Calculated properties

At the PBE level, tetragonal ZnInCdPt (P4mm, No. 99) (remark: doubtful: it includes the strain energy of another functional's geometry) shows an alloy formation enthalpy from the P4/mmm parent compounds PtCd2Zn and PtIn2Zn of -50.17 meV atom⁻¹.